BaSrZr2O6 (R3m)
functional: PBEsol+U
conduction-band effective mass: 0.52 m_0

WMoS3Se (Pm), sheet, 3 layers
functional: optB86b-vdW
remark: doubtful
conduction-band effective mass: 0.52 m_0

Cr2I3Br3, 2D slab
functional: DFT (LDA)
remark: doubtful
conduction-band effective mass: 1.97 m_0

orthorhombic YAlO3 (yttrium orthoaluminate) (Imma, No. 74)
functional: DFT-PBE
conduction-band effective mass: 0.81 m_0

monoclinic Ge2Se3S (C2, No. 5)
functional: r2SCAN+D3(BJ)
conduction-band effective mass: 0.56 m_0

monoclinic ZnMgCd2S3Te (Pm, No. 6)
functional: DFT-PBEsol
conduction-band effective mass: 0.15 m_0

monoclinic SnGeW2O10 (Pm, No. 6)
functional: DFT-PBE
conduction-band effective mass: 0.74 m_0

trigonal BiBr3 (bismuth tribromide) (P-31m, No. 162)
functional: rSCAN
conduction-band effective mass: 0.52 m_0

gamma-indium monoselenide (R3m, No. 160), 2D slab, 2L
functional: PBE+D3(BJ)
conduction-band effective mass: 0.15 m_0

tellurobismuthite (bismuth(III) telluride)
functional: DFT-PBEsol
conduction-band effective mass: 0.09 m_0
experiment: electron mass = 0.58 m_e (tetradymite, density-of-states)

MoTe4Br (P-1)
functional: DFT-r2SCAN
conduction-band effective mass: 0.44 m_0

Na4SeS5 (Cm)
functional: DFT-r2SCAN
remark: doubtful
conduction-band effective mass: 0.53 m_0

tetragonal PbSn2O4 (P42/mbc, No. 135)
functional: DFT-PBE
conduction-band effective mass: 0.24 m_0

trigonal ScGe2SbSe5 (P3m1, No. 156)
functional: DFT (LDA)
remark: doubtful
conduction-band effective mass: 0.55 m_0

trigonal Nb2Ta2Sr2Ba3O15 (P3m1, No. 156)
functional: DFT-r2SCAN
conduction-band effective mass: 0.84 m_0

HfGeSnSiO8 (I-4m2)
functional: DFT (LDA)
conduction-band effective mass: 0.24 m_0